crystal, symmetry, system, method, remark, maximum zone-center phonon frequency (no LO-TO splitting) [cm^-1]
Ba2IrCu, R3m, +0.75% biaxial strain in the (0001) plane, PET-OMAD-S (machine-learned potential), without LO-TO splitting, 184